Calculated properties

crystal, case, method, remark, point-defect segregation energy from bulk NiSi₂ (negative if exothermic) [eV]
diffusion of the Si self-interstitial along the coincidence interface of Si-terminated NiSi2(111) with Ti-terminated TiN(111), "matched at 7:12 surface cells, rotated by 10.9°, TiN strained by -2.8% and -2.8%", RPBE, "the same calculation in r2SCAN missed its lab check; an idealized interface; the defect's lowest form includes an antisite, and might come apart", -2.87
diffusion of the pair of substitutional Cu and a vacancy on Si sites along the Σ11 (113)[1-10] symmetric tilt grain boundary in fluorite NiSi2, -, r²SCAN, not checked against measurements, 0.40